[DFT (PBEsol)] Sr4MgZnAs4 (space group Cm, No. 8): hole effective mass mh* harmonically averaged over directions = 0.278 m₀
[PBEsol+D3] InSbSe (space group Pm), sheet, 1 layer: hole effective mass mh* harmonically averaged over directions = 3.334 m₀
[DFT (r2SCAN)] MgGeN2 (space group I-42d): hole effective mass mh* harmonically averaged over directions = 0.590 m₀
[rVV10] TaWReS6 (space group Cm): hole effective mass mh* harmonically averaged over directions = 0.769 m₀, arithmetic mean of the Voigt and Reuss shear moduli = 35.88 GPa, Hill-averaged Young's modulus = 89.13 GPa, polycrystalline Poisson's ratio ν (Hill average) = 0.242
[hybrid DFT (HSE06)] Li2SiSe3 (space group Cmc21, No. 36) (remark: doubtful): hole effective mass mh* harmonically averaged over directions = 0.534 m₀
[DFT (PBEsol)] Mg6S5Se (space group R3, No. 146): hole effective mass mh* harmonically averaged over directions = 0.721 m₀
[TM] Zn3As2O6 (space group P21/c) (remark: doubtful): hole effective mass mh* harmonically averaged over directions = 2.764 m₀
[DFT (PBEsol)] La2YIn3Se4S2 (space group P-1, No. 2): hole effective mass mh* harmonically averaged over directions = 0.322 m₀, enthalpy of mixing ΔH_mix from the C2/m end members La2YIn3S6 and La2YIn3Se6 = -1.566 meV per atom
[DFT (r2SCAN)] LiPoO2Br (space group P21/m, No. 11) (remark: doubtful): hole effective mass mh* harmonically averaged over directions = 2.466 m₀
[DFT (PBEsol)] Zn2PBr (space group I-42d, No. 122) (remark: doubtful): hole effective mass mh* harmonically averaged over directions = 0.685 m₀
[DFT (PBEsol)] InAlPSb (space group Cm, No. 8): hole effective mass mh* harmonically averaged over directions = 0.181 m₀, maximum zone-centre phonon frequency ω_max of the modelled cell = 365.4 cm-1
[DFT (r2SCAN)] CdSiP2 (space group I-42d, No. 122): hole effective mass mh* harmonically averaged over directions = 0.295 m₀; vs expt.: hole mass = 0.7 m_e (chalcopyrite)
[DFT (r2SCAN)] HgPo (space group P3121): hole effective mass mh* harmonically averaged over directions = 0.565 m₀, arithmetic mean of the Voigt and Reuss shear moduli = 8.90 GPa, Hill-averaged Young's modulus = 22.62 GPa, elastic stiffness c11 = 26.65 GPa, elastic stiffness c12 = 6.14 GPa
[DFT (PBEsol)] MgHg2Zn2Te5 (space group Imm2, No. 44): hole effective mass mh* harmonically averaged over directions = 0.117 m₀, arithmetic mean of the Voigt and Reuss shear moduli = 16.27 GPa, Hill-averaged Young's modulus = 43.42 GPa, polycrystalline Poisson's ratio ν (Hill average) = 0.334, speed of sound (longitudinal, polycrystalline) = 3.222 km s⁻¹
[DFT (PBEsol)] Cd3HgMg2O6 (space group P1): hole effective mass mh* harmonically averaged over directions = 0.464 m₀, enthalpy of mixing ΔH_mix from the Cmc21 end members Hg2MgO3 and Cd2MgO3 = -1.024 meV per atom
[rVV10] FeTaNbS6 (space group P1) (remark: doubtful): hole effective mass mh* harmonically averaged over directions = 2.528 m₀
[DFT (r2SCAN)] TiMnIrGe (space group F-43m, No. 216): hole effective mass mh* harmonically averaged over directions = 0.338 m₀
[DFT (PBEsol)] CsAuClF2 (space group C2/m, No. 12) (remark: doubtful): hole effective mass mh* harmonically averaged over directions = 3.678 m₀
[DFT (r2SCAN)] RbGaP (space group C2/m, No. 12): hole effective mass mh* harmonically averaged over directions = 0.430 m₀
[DFT-LDA] Rb2PdH2 (space group I4/mmm, No. 139): hole effective mass mh* harmonically averaged over directions = 1.976 m₀
[DFT (r2SCAN)] trirutile ZnTa2O6: hole effective mass mh* harmonically averaged over directions = 1.881 m₀
[DFT (r2SCAN)] Al2B2P3Sb (space group R3m, No. 160): hole effective mass mh* harmonically averaged over directions = 0.294 m₀
[rVV10] CrSeI (space group Pmmn, No. 59), 2D slab, thickness 1 layer (remark: doubtful): hole effective mass mh* harmonically averaged over directions = 0.257 m₀
[DFT (PBEsol)] Sr4PSbI2 (space group P2/m): hole effective mass mh* harmonically averaged over directions = 0.509 m₀, arithmetic mean of the Voigt and Reuss shear moduli = 16.63 GPa, Hill-averaged Young's modulus = 41.57 GPa, polycrystalline Poisson's ratio ν (Hill average) = 0.250, speed of sound (longitudinal, polycrystalline) = 3.380 km s⁻¹, transverse sound velocity vt of the polycrystalline aggregate = 1.951 km s⁻¹